crystal	space group	system	functional	remark	result
hydroxylated α-cristobalite SiO2(101) (4.9 OH/nm², single silanols)	-	etch step (*O)SiF3 + HF(g) + H2O(g) → *OH + H2O(g) + SiF4(g) (HF breaking the last Si-O back bond, with H2O as the proton's relay), 1.63 nm² cell	r2SCAN+rVV10	the saddle covers only a later part of the step; the saddle covers only part of the step; charges from the smooth valence density	partial charge (Bader) on the reacting silicon at the transition state 3.29 e; partial charge (Bader) on the reacting fluorine at the transition state -0.84 e
AsH3 on the unpassivated (10-10) face of wurtzite ZnO	-	coverage 0.75 per nm², intact	r2SCAN+rVV10	-	deformation energy of the substrate 0.21 eV; E_def(adsorbate) 0.09 eV; interaction energy between the distorted adsorbate and distorted surface -1.18 eV; E_ads,nl (nonlocal dispersion part of the adsorption energy) -0.19 eV; ΔZPVE upon adsorption 0.07 eV; highest harmonic ν̃ of the adsorbate 2295 cm^-1
wurtzite CdSe	P63mc	Re on the Cd site (Re_Cd)	HSE06	a charge may not be stable	most positive stable charge state 3 e
rutile SnO2	P42/mnm	C on O's site, charge -1, 1 unpaired electron	PBEsol	-	shortest C–Sn interatomic distance 2.07 Å; spring constant for stretching between carbon and the closest tin atom 14.4 eV/Å²; C–Sn distance (2nd to 3rd nearest Sn atoms) 2.08 Å; C–Sn stretching force constant for the 2nd to 3rd nearest Sn atoms 13.1 eV/Å²; shortest C–O interatomic distance 2.73 Å; spring constant for stretching between carbon and the closest oxygen atom 3.7 eV/Å²